Simulation summary

r²SCAN-D4//ωB97X-D3(BJ) run on gas-phase ion-pair formation e⁻ + TeH(OMe) → TeH⁻ + OCH3⁺ (rearranged) + e⁻ (remark: not checked against measurements) finished: thermochemical threshold energy at 0 K = 7.26 eV
B2GP-PLYP-D3(BJ)//ωB97X-D3(BJ) run on gas-phase dissociative ionization e⁻ + GeMe3(NCO) → GeMe2(NCO)⁺ + CH3 + 2 e⁻ (remark: not checked against measurements) finished: thermochemical threshold energy at 0 K = 10.18 eV
r²SCAN-D4//ωB97X-D3(BJ) run on gas-phase ion-pair formation e⁻ + tBuNH2 → tBu⁺ + NH2⁻ + e⁻, parent molecule: tert-butylamine (remark: not checked against measurements) finished: thermochemical threshold energy at 0 K = 9.43 eV
B2GP-PLYP-D3(BJ)//ωB97X-D3(BJ) run on gas-phase DEA reaction MnO(OH)2 + e⁻ → Mn(OH)2 + O⁻ (remark: not checked against measurements; the double hybrid and the other functionals disagree; spin-contaminated) finished: thermochemical threshold energy at 0 K = 0.80 eV
ωB97M-V//ωB97X-D3(BJ) run on the gas-phase dissociative ionization e⁻ + SnMe3(SiCl3) → SnMe3⁺ + SiCl3 + 2 e⁻ (remark: not checked against measurements) finished: thermochemical threshold energy at 0 K = 9.35 eV
B2GP-PLYP-D3(BJ)//ωB97X-D3(BJ) run on dissociative electron attachment to gas-phase PtBr2(CO)2 yielding PtBr(CO)2⁻ + Br (remark: not checked against measurements) finished: thermochemical threshold energy at 0 K = -0.44 eV
CCSD(T)//ωB97X-D3(BJ) run on gas-phase EI fragmentation pathway MoH(CO)2 + e⁻ → Mo(CO)2 + H⁺ + 2e⁻ (remark: not checked against measurements; some of this molecule's thresholds have a large triples correction; a ground state's spin is unsure) finished: thermochemical threshold energy at 0 K = 16.42 eV
r²SCAN-D4//ωB97X-D3(BJ) run on the gas-phase dissociative electron attachment e⁻ + IrH(CO) → Ir(CO) + H⁻ (remark: not checked against measurements; includes a large, rough spin-orbit shift) finished: thermochemical threshold energy at 0 K = 2.12 eV
r²SCAN-D4//ωB97X-D3(BJ) run on dissociative electron attachment to gas-phase SiHCl yielding SiCl⁻ + H (remark: not checked against measurements) finished: thermochemical threshold energy at 0 K = 1.59 eV
ωB97M-V//ωB97X-D3(BJ) run on gas-phase ion-pair production with cation rearrangement (e⁻ + CF3CHF → CF3CH⁺ + F⁻ + e⁻), parent molecule: 1,2,2,2-tetrafluoroethyl radical (remark: not checked against measurements) finished: thermochemical threshold energy at 0 K = 9.38 eV
r²SCAN-D4//ωB97X-D3(BJ) run on gas-phase ion-pair production with cation rearrangement (e⁻ + Mo(CF3)F5 → Mo(CF3)F4⁺ + F⁻ + e⁻) (remark: not checked against measurements) finished: thermochemical threshold energy at 0 K = 10.04 eV
B2GP-PLYP-D3(BJ)//ωB97X-D3(BJ) run on gas-phase DI channel e⁻ + CH3CF2 → 2e⁻ + CH3CF⁺ + F, parent molecule: 1,1-difluoroethyl radical (remark: not checked against measurements) finished: thermochemical threshold energy at 0 K = 13.53 eV